Computed values

[DFT (LDA)] molybdenum disulphide, atomically thin sheet, two monolayers stacked with a 180° twist, sulfur above molybdenum: ionisation energy = 5.64 eV